According to r²SCAN, B19 MoRh(101) (outermost layer Mo, subsurface Rh) has an isotropic surface stress f (tensile positive) of 0.7 N/m.